| compound | symmetry | system | functional | remark | hydrogen adsorption energy ΔE_ads per adatom (referenced to ½ H₂, negative if favorable, without zero-point correction) [eV] |
|---|---|---|---|---|---|
| CuAl2 | I4/mcm | free-standing 0.99 nm thick (110) film, 9 atomic layers, both faces Al-terminated and cut 1.35 Å above the next Al layer, with 4.9 H atoms/nm² adsorbed in an ordered layer on the top face | r2SCAN | not checked against measurements | -0.36 |
| Ru | P6₃/mmc, #194 | unsupported (101̄0) film with a thickness of 0.7 nm, made, atomic layers: 6, termination: Ru on both faces, cut 0.78 Å above the adjacent layer, top-face adsorbate: ordered H, 8.7 at./nm² | PBEsol on rescaled r2SCAN geometries | not checked against measurements | -0.80 |
| Ir | Fm3̄m, #225 | unsupported (110) film with a thickness of 0.68 nm, made, slab of 5 atomic layers, ordered H adlayer (9.5 atoms/nm²) on the top surface | RPBE on rescaled r2SCAN geometries | not checked against measurements | -0.42 |
| Al3Sc | Pm-3m | free-standing 1.02 nm thick (100) film, 5 atomic layers, both faces Al-terminated, with 6 H atoms/nm² adsorbed in an ordered layer on the top face | RPBE on rescaled r2SCAN geometries | not checked against measurements | 0.09 |